* zinc sulfide in P3m1: r²SCAN (remark: signs depend on the cell's orientation) ionic contribution to the Pockels coefficient r33 -0.52 pm/V, ionic contribution to the Pockels coefficient r13 0.27 pm/V, ionic contribution to the Pockels coefficient r51 0.27 pm/V, ionic contribution to the Pockels coefficient r22 0.23 pm/V
* parascandolaite (potassium magnesium fluoride), at 600 K: r²SCAN median heat-carrier MFP 2.0 nm, median phonon group velocity (heat-carrying modes) 3.2 km s⁻¹, median relaxation time of heat-carrying phonons 0.70 ps
* alpha-NbO2 in I41/a: r²SCAN specific heat capacity at 300 K 0.461 J/(g K)
* A-site-ordered spinel CuGaCr4S8: r²SCAN E_f -1.0 eV/atom
* dysprosium niobate in I41/a: r²SCAN upper limit of the phonon spectrum 831 1/cm, highest longitudinal-optic mode frequency at the Brillouin zone centre 830 1/cm
* AgAsSe2 in R-3m, electrons as charge carriers: r2SCAN + SOC (remark: The undoped crystal's own electrons and holes change the coefficient by 10 μV/K or more up to 10¹⁹ per cm³ at 300 K, up to 10²⁰ at 600 K and up to 10²⁰ at 900 K, and the second set's often at heavier doping and lower temperature too. Those values hang on the gap, and on giving electrons and holes the same relaxation time. r2SCAN usually makes a gap too narrow. HSE06 gives these bands a gap of 0.36 eV) Seebeck coefficient (1e+18 cm⁻³ doping, 900 K) -22 uV/K, Seebeck coefficient (1e+19 cm⁻³ doping, 900 K) -31 uV/K, Seebeck coefficient (1e+20 cm⁻³ doping, 900 K) -104 uV/K, Seebeck coefficient (1e+21 cm⁻³ doping, 900 K) -107 uV/K
* Li5TaO5 in C2/m, at 300 K: r²SCAN median heat-carrier MFP 17 nm, median phonon group velocity (heat-carrying modes) 3.5 km s⁻¹, median relaxation time of heat-carrying phonons 4.4 ps
* BaAg2SnSe4 in I222, hole transport: r2SCAN + SOC (remark: The undoped crystal's own electrons and holes change the coefficient by 10 μV/K or more up to 10¹⁸ per cm³ at 600 K and up to 10¹⁹ at 900 K, and the second set's often at heavier doping and lower temperature too. Those values hang on the gap, and on giving electrons and holes the same relaxation time. r2SCAN usually makes a gap too narrow. HSE06 gives these bands a gap of 0.88 eV) peak thermoelectric power factor per relaxation time at 300 K 2.7 ×10¹⁰ W/(m K² s), peak thermoelectric power factor per relaxation time at 600 K 7.5 ×10¹⁰ W/(m K² s), peak thermoelectric power factor per relaxation time at 900 K 13 ×10¹⁰ W/(m K² s)
* Ag2SiTe3 in Cmc21: r2SCAN+rVV10 E_f -0.1 eV/atom
* MnIn2Cr2S6 in C2/m, at 300 K: r²SCAN phonon frequency below which 50% of the heat is carried for a grain size of 100 nm 56 1/cm, phonon frequency below which 90% of the heat is carried for a grain size of 100 nm 159 1/cm
* BaSrCa2Sb2O in I4mm: r2SCAN+rVV10 mean Ba on-site force constant 71 N/m, mean Sr on-site force constant 62 N/m, mean Ca on-site force constant 88 N/m, mean Sb on-site force constant 80 N/m, mean O on-site force constant 80 N/m
* Na2UW2O10 in P-1, electrons as charge carriers: HSE06 + SOC (remark: The electrons are so heavy that they may hop rather than move in bands, which the calculation assumes) Seebeck coefficient (1e+18 cm⁻³ doping, 600 K) -795 uV/K, Seebeck coefficient (1e+19 cm⁻³ doping, 600 K) -596 uV/K, Seebeck coefficient (1e+20 cm⁻³ doping, 600 K) -397 uV/K, Seebeck coefficient (1e+21 cm⁻³ doping, 600 K) -193 uV/K
* orthorhombic perovskite YGaO3, at 600 K: r²SCAN κL,a 3.5 W/(m·K), lattice thermal conductivity along [010] 4.0 W/(m·K), κL along c 3.9 W/(m·K)
* Y4Ga2O9 in P21/c, at 600 K: r²SCAN κL,a 1.8 W/(m·K), lattice thermal conductivity along [010] 1.7 W/(m·K), κL along c 1.6 W/(m·K)
* MgBeSn2P4 in I-4, electrons: r2SCAN + SOC Seebeck coefficient (1e+18 cm⁻³ doping, 900 K) -681 uV/K, Seebeck coefficient (1e+19 cm⁻³ doping, 900 K) -484 uV/K, Seebeck coefficient (1e+20 cm⁻³ doping, 900 K) -298 uV/K, Seebeck coefficient (1e+21 cm⁻³ doping, 900 K) -147 uV/K
* Sr3Ga2N4 in C2/c, hole transport: HSE06 + SOC Seebeck coefficient (1e+18 cm⁻³ doping, 600 K) 628 uV/K, Seebeck coefficient (1e+19 cm⁻³ doping, 600 K) 431 uV/K, Seebeck coefficient (1e+20 cm⁻³ doping, 600 K) 242 uV/K, Seebeck coefficient (1e+21 cm⁻³ doping, 600 K) 98 uV/K